We ran HSE06 on r2SCAN geometries on an O atom (bonded to 2 In, 1 Ga and 1 Zn at 1.86 to 2.43 Å) in InGaZnO4 (amorphous, quench rate = 270 K/ps) (defect-free, melt-quenched sample 7) (remark: such values missed their lab check; a learned potential made the glass) and found that its ¹⁷O quadrupolar coupling constant C_Q is -3.72 MHz.